Simulation summary

vdW-DF3-opt2 run on CdCl2 (cadmium chloride) (space group R-3m) finished: ΔHf = -1.26 eV per atom [experiment: formation enthalpy -389 kJ/mol (298 K)]
r2SCAN+rVV10 run on Ca3Mn3SnGe2 (calcium manganese tin germanide) (space group Cmme) finished: ΔHf = -0.59 eV per atom
r2SCAN+rVV10 run on PdSc6I10 (space group P-1) finished: ΔHf = -1.25 eV per atom
DFT-PBE run on CrN2 (space group P63/mmc) finished: ΔHf = -0.31 eV per atom
r2SCANh run on LiZn2GaO4 (space group Pc) finished: ΔHf = -1.95 eV per atom
DFT-PBE run on ThCO (space group C2/m) finished: ΔHf = -1.97 eV per atom
DFT-r2SCAN run on RuAlCaBaO6 (space group P1) finished: ΔHf = -2.53 eV per atom
PBE0 run on LuYTa2O8 (lutetium yttrium tantalum oxide) (space group C2) finished: ΔHf = -3.39 eV per atom
r2SCAN+D4 run on GeNCl (space group Pmmn) finished: ΔHf = -0.34 eV per atom
DFT-r2SCAN run on K2CuNbS4 (space group Fddd) finished: ΔHf = -1.23 eV per atom
DFT-r2SCAN run on Rh2TlBi intermetallic (space group P-6m2) finished: ΔHf = -0.07 eV per atom
r2SCAN+rVV10 run on Mn5Cu8Sb (space group Cmmm) finished: ΔHf = -0.01 eV per atom
DFT-r2SCAN run on Li7Rh6In3 intermetallic (space group R-3m) finished: ΔHf = -0.31 eV per atom
r2SCANh run on InAl4P5 (space group Pna21) finished: ΔHf = -0.69 eV per atom
r2SCAN0 run on NaCaY2F9 (space group P-3) finished: ΔHf = -4.32 eV per atom
DFT-r2SCAN run on MgTcGe4 (magnesium technetium germanide) (space group I4/mcm) finished: ΔHf = -0.10 eV per atom
DFT-r2SCAN run on Sr2HfReO6 (strontium hafnium rhenium oxide) (space group P21/c) finished: ΔHf = -2.98 eV per atom
DFT-PBE run on TbPtIn intermetallic (space group P-62m) finished: ΔHf = -0.99 eV per atom
DFT-r2SCAN run on AgMnSnS4 (silver manganese tin sulfide) (space group Imma) finished: ΔHf = -0.58 eV per atom
r2SCANh run on BeTiN2 (beryllium titanium nitride) (space group Pnma) finished: ΔHf = -1.41 eV per atom
DFT-r2SCAN run on Co2Ni (space group C2/c) finished: ΔHf = 0.01 eV per atom
DFT-r2SCAN run on Li4CoFeO6 (lithium cobalt iron oxide) (space group Cm) finished: ΔHf = -1.71 eV per atom
DFT-r2SCAN run on Pd3CuZn2 intermetallic (space group P4/mmm) finished: ΔHf = -0.47 eV per atom
DFT-HSE06 run on NiO2H2 (space group P-3m1) finished: ΔHf = -1.24 eV per atom [experiment: formation enthalpy -129.8 kcal/mol (298 K)]